DFT results

* slab model of the tetragonal ZrO$_{2}$ (100) surface (P42/nmc, free-standing, 8 cation layers), indices w.r.t. 3.6×3.6×5.2 Å cell, O swapped for 2 F on both sides, 1× per side per 37 Å²: r²SCAN+rVV10 (remark: not checked against measurements) E(parent bulk) − E(monoclinic P21/c bulk) 60.9 meV per cation